{"compound": "hexagonal Sr2CoAuP2 (strontium cobalt gold phosphide)", "space_group": "P-6m2", "method": "PET-OMat-S (machine-learned potential)", "formation enthalpy [eV per atom]": -0.7}
{"compound": "tetragonal Mg2Zn3O5 (magnesium zinc oxide)", "space_group": "I-4m2", "method": "MS2", "remark": "doubtful: it includes the strain energy of another functional's geometry", "formation enthalpy [eV per atom]": -2.0}
{"compound": "Sr2AuP", "space_group": "R-3m", "method": "DFT (PBEsol)", "formation enthalpy [eV per atom]": -0.8}
{"compound": "hexagonal LuAuSi (lutetium gold silicide)", "space_group": "P63mc", "method": "AM05", "formation enthalpy [eV per atom]": -0.8}
{"compound": "In3Al2P2Sb3", "space_group": "R3m", "method": "r2SCAN+SOC", "formation enthalpy [eV per atom]": -0.3}
{"compound": "rhombohedral Cs3AuC4N4", "space_group": "R3c", "method": "r2SCAN meta-GGA", "formation enthalpy [eV per atom]": -0.3}
{"compound": "monoclinic InAlSe3 (indium aluminum selenide)", "space_group": "Cc", "method": "r2SCAN meta-GGA", "formation enthalpy [eV per atom]": -0.8}
{"compound": "rhombohedral Sn4GeSi3", "space_group": "R3m", "method": "SevenNet-l3i5 (machine-learned potential)", "formation enthalpy [eV per atom]": 0.1}
{"compound": "PtAu", "space_group": "P4/nmm", "method": "DFT (PBEsol)", "formation enthalpy [eV per atom]": 0.0}
{"compound": "tetragonal Cu4Ag4Ge (copper silver germanide)", "space_group": "I4/mmm", "method": "vdW-DF-cx", "formation enthalpy [eV per atom]": 0.1}
{"compound": "monoclinic Ba2Au2Ag2SnGe3", "space_group": "C2", "method": "r2SCAN meta-GGA", "formation enthalpy [eV per atom]": -0.5}
{"compound": "orthorhombic Tl3ClBr2", "space_group": "Immm", "method": "DFT-LDA", "formation enthalpy [eV per atom]": -1.0}